Calculated properties

At the DFT-HSE06 level, monoclinic Zr4Mo4SiGe3 in Pm shows a ΔHf of -0.72 eV atom⁻¹.
At the DFT-PBEsol level, Cd3SeTe2 in I-4m2 shows a ΔHf of -0.43 eV atom⁻¹.
At the RPA@r2SCAN level, hexagonal HfZnGa in P6_3/mmc shows a ΔHf of -0.37 eV atom⁻¹.
At the DFT-PBEsol level, rhombohedral MgHg5Se6 in R32 shows a ΔHf of -0.30 eV atom⁻¹.
At the SCAN+rVV10 level, orthorhombic Cu4CdHgBr8 in Amm2 (remark: doubtful: it includes the strain energy of another functional's geometry) shows a ΔHf of -0.61 eV atom⁻¹.
At the DFT-PBEsol level, tetragonal Ba2La2O5 in P4/mmm shows a ΔHf of -2.94 eV atom⁻¹.
At the MACE-MPA-0 (machine-learned potential) level, tetragonal CaAg6Ga2 in P4/mmm (remark: doubtful: it relaxed to a cell whose proportions differ from the given one's by over 8%) shows a ΔHf of -0.17 eV atom⁻¹.
According to DFT-r2SCAN, trigonal Mg2Hg2STe3 in P3m1 has a ΔHf of -0.64 eV atom⁻¹.
At the r2SCAN+rVV10 level, orthorhombic Ba2LaAcO4Cl2 in Amm2 shows a ΔHf of -3.30 eV atom⁻¹.
At the PET-OMat-S (machine-learned potential) level, tetragonal SrTeSe2 in P4mm shows a ΔHf of -0.95 eV atom⁻¹.
According to MACE-MPA-0 (machine-learned potential), Sc3CoAl in P63/mmc has a ΔHf of -0.23 eV atom⁻¹.
According to DFT-r2SCAN, HgInAsS in R3m has a ΔHf of -0.36 eV atom⁻¹.
At the DFT (LDA) level, trigonal MgGeIn2O5 in P3m1 (remark: doubtful: it includes the strain energy of another functional's geometry) shows a ΔHf of -1.83 eV atom⁻¹.
At the DFT-PBEsol level, rhombohedral CoHfF6 in R-3 shows a ΔHf of -2.98 eV atom⁻¹.
At the optB86b-vdW level, orthorhombic TaV2Cr4Mo in Pmmm (remark: doubtful: it includes the strain energy of another functional's geometry) shows a ΔHf of 0.01 eV atom⁻¹.
At the DFT-r2SCAN level, Ca3MgW4O16 in C2 shows a ΔHf of -2.79 eV atom⁻¹.
At the PET-OMat-S (machine-learned potential) level, rhombohedral Cd2Fe3Ge in R-3m shows a ΔHf of 0.15 eV atom⁻¹.
At the DFT-r2SCAN level, orthorhombic Ta3VIr2 in Fmm2 shows a ΔHf of -0.37 eV atom⁻¹.
According to DFT-PBEsol, monoclinic Sr2GaSiAs in P2_1/m has a ΔHf of -0.62 eV atom⁻¹.
According to PET-MAD-S 1.6 (machine-learned potential), orthorhombic Ga4AlN2As3 in Imm2 has a ΔHf of -0.37 eV atom⁻¹.
At the optB88-vdW level, monoclinic CdHfNbC in P2/m (remark: doubtful: it includes the strain energy of another functional's geometry) shows a ΔHf of -0.51 eV atom⁻¹.
According to PET-MAD-S 1.6+D3(BJ) (machine-learned potential), trigonal HgBe3S3Te in P3m1 has a ΔHf of -0.68 eV atom⁻¹.
According to MACE-MPA-0 (machine-learned potential), Pd12AuSn3 in P4/mmm has a ΔHf of -0.40 eV atom⁻¹.
At the DFT-r2SCAN level, ScNiNS in P4/mmm shows a ΔHf of -1.01 eV atom⁻¹.